{"compound": "Al3Sc", "space_group": "Pm-3m", "system": "Ni on Sc's site at the antiphase boundary on (111), with a shift of 1/2[1-10], relative to its site in the bulk", "method": "RPBE on rescaled r2SCAN geometries (VASP)", "remark": "not checked against measurements; the reference site may not be converged; a lower structure may be missing", "relative energy of the site adjacent to 11 Al and 1 Sc atoms at a distance of 1.2 Å from the middle of the fault [eV]": -0.427, "site energy ΔE for 12-fold Al coordination, 3.5 Å from the central plane of the planar defect [eV]": -0.073}
{"compound": "Ag", "space_group": "Fm-3m", "system": "Bi on Ag's site at the coherent twin boundary on (111), relative to its site in the bulk", "method": "PBEsol on rescaled r2SCAN geometries (VASP)", "remark": "not checked against measurements", "site energy at 0.0 Å from the fault center (hexagonal stacking) [eV]": -0.043, "relative energy of the site with local cubic stacking at a distance of 2.4 Å from the middle of the fault [eV]": -0.031}